First-principles data

the gas-phase reaction BF3(PMe3) → BF3 + PMe3
functional: a collision-limit estimate on PBE0-D3(BJ)
remark: not checked against measurements
maximum possible log10 k∞ at 200 °C, k∞ in s⁻¹: 9.7
maximum possible log10 k∞ at 300 °C, k∞ in s⁻¹: 11.1
maximum possible log10 k∞ at 400 °C, k∞ in s⁻¹: 12.1

Ni5Al3 (space group Cmmm), 0.2 at.% excess Al, with the a axis shorter than b
functional: PBEsol + dilute-defect thermodynamics
remark: the same calculation in r2SCAN missed its lab check on diffusion in compounds
apparent activation energy for a-axis diffusion by the Ni vacancy mechanism at 300 °C, vacancy formation plus migration: 2.24 eV
effective activation energy for Ni interstitial-mediated diffusion along the a axis at 300 °C (formation + migration): 4.37 eV

Ag on free-standing pristine graphene under +2% biaxial strain (tensile)
functional: RPBE on r2SCAN+rVV10 geometries
remark: not checked against measurements
permeation barrier across the sheet, referenced to the landing site: 10.99 eV

hydrogenated amorphous silicon carbide (a-SiC:H, 42 at.% H, Si40C44H60 cell), reaction Si-H + HF → Si-F + H2 of one molecule with one Si-H bond, at one 1.48 Å bond picked as typical, with the attacked Si bonded to 1 H and 3 C, and the leaving H to 1 Si
functional: PBE0-D3(BJ) on r2SCAN+rVV10 geometries
remark: the glass is a bond-switching model
theoretical E_g(Γ) before the molecule arrives: 4.57 eV
theoretical reactant-state energy gap of the cell at the Gamma point (molecule alongside): 4.56 eV
theoretical HOMO–LUMO gap of the transition-state cell at Γ: 4.54 eV
theoretical Γ-point electronic gap of the cell in the reaction's final state: 4.60 eV